Formula & Symmetry & Theory & Remark & Formation energy [eV per atom] & experiment \\
\hline
AsP5 & Cm & LDA & doubtful: it includes the strain energy of another functional's geometry & 0.06 & - \\
KF & Pm$\bar{3}$m & LDA & doubtful: it includes the strain energy of another functional's geometry & -2.82 & KF (Fm-3m): formation enthalpy -568.6 kJ/mol (298 K) \\
GaIn$_{3}$SbP$_{2}$As & Cm & MACE-MPA-0+D3(BJ) (machine-learned potential) & - & -0.14 & - \\
Ba6Os2N6O & R-3 & HSE06 & - & -0.78 & - \\
Li$_{2}$MgZrSe$_{4}$ & P2/m & HSE06 & doubtful: it includes the strain energy of another functional's geometry & -1.47 & - \\
YScN2 & I41/amd & PET-OMAD-S+D3(BJ) (machine-learned potential) & - & -2.06 & - \\
Sr$_{4}$Al$_{2}$InPbBi$_{8}$ & Pmm2 & LDA & doubtful: it includes the strain energy of another functional's geometry & -0.41 & - \\
Ni3AgSn2Sb & Cm & LDA & doubtful: it includes the strain energy of another functional's geometry & -0.05 & - \\
Ti$_{2}$TaNbN$_{4}$ & I4/mmm & HSE06 & doubtful: it includes the strain energy of another functional's geometry & -1.42 & - \\
Co2Ni5Pd & Pm & MACE-MPA-0 (machine-learned potential) & - & 0.04 & - \\
IrPtTe$_{6}$ & R$\bar{3}$ & HSE06 & doubtful: it includes the strain energy of another functional's geometry & -0.26 & - \\
TiTeSe$_{2}$ & Pm & SevenNet-l3i5 (machine-learned potential) & doubtful: it includes the strain energy of another functional's geometry & -0.71 & - \\
ScInTe$_{3}$ & Cmc2$_{1}$ & LDA & doubtful: it includes the strain energy of another functional's geometry & -0.71 & - \\
Fr$_{3}$YLu$_{2}$S$_{6}$ & C2/m & PBEsol & - & -1.82 & - \\
Sn2GeSe3 & P3m1 & PBEsol & - & -0.37 & - \\
Fe$_{6}$Ga$_{4}$Si$_{3}$Ge$_{5}$ & Amm2 & SevenNet-0 (machine-learned potential) & - & -0.21 & - \\
AuHgS & C2/m & r2SCAN+rVV10 & doubtful: it includes the strain energy of another functional's geometry & -0.17 & - \\
Au$_{4}$In$_{2}$Sb & R$\bar{3}$m & PET-MAD-S 1.6 (machine-learned potential) & - & -0.08 & - \\
Li$_{2}$ZnGeO$_{4}$ & Pmn2$_{1}$ & MACE-MPA-0 (machine-learned potential) & - & -2.01 & - \\
CrCo$_{7}$Rh & Imm2 & PBEsol & doubtful & 0.04 & - \\
HfNi$_{8}$ & I4/mmm & PET-OMat-S (machine-learned potential) & - & -0.19 & - \\
CaPdP & Pmc2$_{1}$ & MACE-MPA-0 (machine-learned potential) & - & -1.02 & - \\
ordered Sn$_{0.4}$Si$_{0.2}$Ge$_{0.4}$ & C2/m & PBEsol & - & 0.14 & - \\
WGe2 & Pnma & BEEF-vdW & doubtful: it includes the strain energy of another functional's geometry & 0.11 & - \\
Sr$_{4}$SiGeO$_{8}$ & Cmmm & r²SCAN & - & -2.91 & - \\
Ru$_{5}$Ni & R32 & PBEsol & - & 0.06 & - \\
ZnCd4SeSTe3 & Cm & HSE06 & - & -0.63 & - \\
TlAsTe$_{2}$ & R3m & PET-OMat-S (machine-learned potential) & - & -0.13 & - \\
K$_{2}$H$_{2}$SSe & P$\bar{1}$ & MS-B86bl & - & -0.74 & - \\
Ni$_{7}$Al$_{3}$ & C2/m & r2SCAN+rVV10 & - & -0.45 & - \\
CaMg5P4 & P-3m1 & LDA & doubtful: it includes the strain energy of another functional's geometry & -0.84 & - \\
TiRuPtAl & P4mm & r²SCAN & - & -0.96 & - \\